| formula | system | functional | remark | result |
|---|---|---|---|---|
| crystalline AlP (F-43m) containing 6.25 Te_P impurities per hundred P sites (1.5×10²¹ cm⁻³) | neutral dopants in a periodic supercell, undoped r2SCAN lattice parameters, without SOC | HSE06 on r2SCAN geometries | this method missed its lab check | E$_{F}$ − E$_{V}$ 2.692 eV; electron optical effective mass 0.417 mₑ; intraband plasma frequency 2.24 eV |
| niobium-doped P6₃mc ZnO with 1.39% substitution on the zinc sublattice (5.9×10²⁰ dopant atoms/cm³) | neutral-dopant supercell, cell held at the pristine r2SCAN lattice, mirror-only site symmetry, spin-orbit coupling omitted | DFT-r2SCAN | the same calculation in HSE06 missed its lab check; another form is close in energy, and other methods may prefer it | E$_{F}$ − E$_{V}$ 2.415 eV; optical band gap widening 1.319 eV; electron optical effective mass 0.477 mₑ; intraband plasma frequency 1.84 eV |
| hexagonal InN (P63mc) with Te substituting for 6.25% of the N atoms (2.0×10²¹ cm⁻³) | neutral dopants in a periodic supercell, undoped r2SCAN lattice parameters, without SOC | DFT-r2SCAN | the same calculation in HSE06 missed its lab check | E$_{F}$ − E$_{V}$ 1.811 eV; optical band gap widening 2.010 eV; electron optical effective mass 0.590 mₑ; intraband plasma frequency 2.16 eV |
| chlorine-doped TiO$_{2}$ in the anatase (I41/amd) structure (Cl on 0.781% of O sites, 4.6×10²⁰ Cl atoms per cm³) | neutral-dopant supercell, cell held at the pristine r2SCAN lattice, mirror-only site symmetry, spin-orbit coupling omitted | TASK on r2SCAN geometries | the same calculation in HSE06 missed its lab check; another form is close in energy, and other methods may prefer it | E$_{F}$ − E$_{V}$ 3.243 eV; electron optical effective mass 0.841 mₑ; intraband plasma frequency 0.866 eV |